Calculated properties

Calculations on bis(cyclopentadienyl)ruthenium adsorbed on a full inhibitor layer of aniline (bound by aniline → C6H6N* + ½ H2; 5.4 per nm²), less one molecule per cell, on clean Cu(111) surface (slab cell with a surface area of 1.48 nm²) with r2SCAN+rVV10 yield a closest H···H contact between the adsorbed molecule and the inhibitor layer of 2.19 Å, a vertical distance of the precursor's Ru above the undisturbed layer's highest heavy atom of 3.1 Å and a net QTAIM (Bader) charge of the adsorbed species of 0.01 e.
Calculations on O vacancy decorated with 2 F atoms near the amorphous HfO₂/amorphous InGaZn₄O₇ interface (6.7 Å deep in a-InGaZn₄O₇, measured from interface 1) with r2SCAN meta-GGA (remark: one site in one model; a nearby site is lower; a lower state of another sort isn't counted; not checked against measurements) yield a total energy gain from adding 2 free F atoms, charge state 0 throughout of 9.56 eV.
With r2SCAN with HSE06 band edges, we obtain for Au at an interstitial site in beta-Ga₂O₃ (chemical potentials referenced to the elemental phases) (remark: a lower state may be missing; not checked against measurements) an energy of defect formation with the Fermi level at the gap centre of 4.15 eV and a most stable charge state with the Fermi level at midgap of 1 e.
With transition-state theory on r2SCAN+rVV10, we obtain for MoO2Cl2 adsorbed on a full inhibitor layer of CF3C2H4SH (bound by CF3C2H4SH + OH* → C3H4SF3* + H2O; 2.7 per nm²), less one molecule per cell, on a-Al₂O₃ with a surface OH coverage of 7.2 per nm² (10 Pa gas pressure, 1.11 nm² cell) (remark: not checked against measurements; one patch of a glass that a learned potential made; the slab has a lower form; with estimated vibrations) a log₁₀ of the equilibrium fractional surface coverage of the undissociated molecule at 400 °C, reactions excluded of -3.9.
Calculations on a complex of N substituting for O and N substituting for O in GaInO₄Zn (space group P2/m) (no cation disorder, lowest-energy defect geometry at each charge) with HSE06 hybrid DFT (remark: the supercell may bias an open shell's anisotropy; its two charges lie on unlike sites or axes; not checked against measurements) yield a CTL (+1/-1) referenced to the valence band edge, cell volume changed hydrostatically by -1.5% of 2.178 eV, a Fermi level above EV at which the stable charge state changes between +1 and -1, with -2% biaxial strain in the (001) plane of 2.369 eV, a Fermi level above EV at which the stable charge state changes between +1 and -1, at -1% strain under uniaxial stress along [100] of 2.177 eV and a Fermi level above EV at which the stable charge state changes between +1 and -1, at +1% strain under uniaxial stress along [100] of 2.196 eV.
Calculations on zinc blende Al₀.₈₃Sc₀.₁₇N doped with 4.17% Lu on the cation sites (zero stress, one Al₃₈Sc₈Lu₂N₄₈ special quasirandom structure (SQS)) with r2SCAN+rVV10 yield a CN_eff(Al) of 4.0, an average bond length of Al of 1.906 Å, a CN_eff(Sc) of 4.0, an average bond length of Sc of 2.064 Å, a CN_eff(Lu) of 4.0 and an average bond length of Lu of 2.134 Å.
Calculations on [Sr(H₂O)₉]²⁺ = [Sr(OH)(H₂O)₇]⁺ + H₂O + H⁺ (aqueous) with PBE0-D3(BJ)/SMD//B3LYP-D4 with 12 explicit outer waters (remark: the same calculation in ωB97M-V/SMD missed its lab check; the method's mean absolute error on like measurements is 2.2 log units) yield a pK_a at 25 °C of 10.3.
Calculations on the band of the Mo-O stretch of O bonded to Mo (one mode per cell) at the reacting site after the step O-H* + MoOCl4 → O-MoOCl3* + HCl on alpha-cristobalite SiO₂ (101) surface carrying 4.9 × 10¹⁴ single silanols/cm² (A_cell = 1.6 nm²) with DFT (PBEsol) (remark: such values missed their lab check in r2SCAN+rVV10; the product may have lower forms) yield a harmonic vibrational wavenumber ν̃ of 1038 1/cm.
With transition-state theory on r2SCAN+rVV10, we obtain for the reaction HfCl4 → HfCl3* + Cl* at a full inhibitor layer of diethyl sulfide (bound by Et2S → C2H5S* + C2H5*; 2.5 per nm²) on clean Ru(0001) surface (10 Pa gas pressure, 1.57 nm² cell) (remark: not checked against measurements; the inhibitors move aside, over an unknown barrier; the product can fall back, so it assumes a further step that takes 1 s; with estimated vibrations) a log10(net TOF / s⁻¹) at 150 °C, without competing reactions of -9.7, a log10(net TOF / s⁻¹) at 250 °C, without competing reactions of -7.7 and a log10(net TOF / s⁻¹) at 350 °C, without competing reactions of -6.8.
Calculations on LaNiSi (space group I4₁md) (relaxed using the r2SCAN functional) with PBEsol + Boltzmann transport with a constant mean free path (remark: the same calculation in r2SCAN missed its lab check; a component's sign depends on the scattering that is assumed) yield an ordinary RH at 295 K (H ∥ a, low-field limit, negative if electron-like) of 2.89 ×10⁻¹⁰ m³/C, a 295 K low-field ordinary Hall coefficient (B along c, electrons negative, holes positive) of -0.493 ×10⁻¹⁰ m³/C and an ordinary Hall effect (OHE) coefficient averaged over orientations at 295 K (weak field, negative for electrons) of 1.76 ×10⁻¹⁰ m³/C.
Calculations on the mean line of the regular Ga atoms inside the amorphous InGaZnO4 in a stack of a-SiO₂-coated a-InGaZnO₄ with PBEsol on HSE06 geometries (remark: one small model of the interface) yield a standard deviation of the initial-state Ga 2p core-level shift across atoms of 0.16 eV.
Calculations on ZnEt2 adsorbed on β-Si3N4(0001) with 6.0 OH and 6.0 NH per nm² (intact molecule, surface coverage 0.67 nm^-2) with r2SCAN+rVV10 (remark: the surface is metastable, as it has a lower form) yield a closest bonding distance of adsorbate Zn to surface O of 2.58 Å and a largest Δd(Zn-C) on adsorption of 0.010 Å.
With PBEsol + Boltzmann transport with a constant mean free path, we obtain for Li₅N₃Ni₃ (space group P6̄2m) (relaxed using the r2SCAN functional) (remark: the same calculation in r2SCAN missed its lab check; a component's sign depends on the scattering that is assumed; so anisotropic that a polycrystal's value can lie far from the mean; numerically unsure, as it hardly conducts in one direction) an ordinary RH at 295 K (H ∥ a, low-field limit, negative if electron-like) of 0.119 ×10⁻¹⁰ m³/C, a 295 K low-field ordinary Hall coefficient (B along c, electrons negative, holes positive) of -17.3 ×10⁻¹⁰ m³/C and an ordinary Hall effect (OHE) coefficient averaged over orientations at 295 K (weak field, negative for electrons) of -5.70 ×10⁻¹⁰ m³/C.
Calculations on the reaction [C4H7O]* + MoCl5 → Cl* + [C4H7O]MoCl4* at a full inhibitor layer of butanal (bound by butanal → C4H7O* + ½ H2; 5.6 per nm²), less one molecule per cell, on bare TiN(100) slab (10 Pa gas pressure, 1.78 nm² cell) with transition-state theory on rev-vdW-DF2//r2SCAN+rVV10 (remark: not checked against measurements; an upper limit; with estimated vibrations) yield a log10 of the probability of reaction per gas-surface collision at 400 °C of -0.1.
Calculations on the surface vacancy on fcc Ir(100) (bulk-terminated surface) with DFT (PBEsol) (remark: the same calculation in r2SCAN missed its lab check on pure metals' adatoms) yield a saddle-point energy for migration relative to the initial site of 1.69 eV and an activation energy of diffusion, formation plus migration of 2.52 eV.
Calculations on Ta3Ni2Si (space group Fd-3m) (r2SCAN structure) with HSE06 hybrid DFT yield a ρ₀λ figure of merit in the constant-mean-free-path approximation of 43.2 ×10⁻¹⁶ Ω m².